{"compound": "Al6Zn2Rh", "space_group": "P-62m, no. 189", "system": "(10-10) surface plane, 12.3 Å thin film", "method": "r²SCAN+D3(BJ)-ATM", "surface energy per unit area [J/m2]": 1.12}